First-principles data

1. In2Se2S (Cm): HSE06+D3(BJ) electron effective mass m* 0.14 mₑ
2. MgVI4 (R-3m), +3.6% axial strain along [11-20] at fixed cross-section: r2SCAN+rVV10 highest spin moment of any atom 2.829 μB
3. TaCo2Ga (Fm-3m), -3.6% biaxial strain in the (001) plane, other dimensions held: DFT (PBEsol) net magnetic moment μ 0.40 Bohr magnetons per atom
4. Hf2TiMnAl3 (P6mm), uniaxial [11-20] strain of -2%: r2SCAN meta-GGA (remark: doubtful) lowest optical phonon frequency at Γ (imaginary shown as negative) 114.4 cm-1
5. KLaTi2O6 (C2/m), uniaxial [010] strain of +2%: PBEsol+U computed lowest direct bandgap 3.963 eV
6. TiTaNbAl (F-43m): SCAN average DOS within approximately ±0.2 eV of the Fermi level 0.816 states/eV per atom, average Fermi velocity 3.169 10⁵ m/s
7. SrCaRuH6 (F-43m): DFT (PBEsol) computed VBM–CBM gap 2.27 eV
8. In2SMoO8 (Cmmm): DFT (PBEsol) enthalpy of formation -1.38 eV atom⁻¹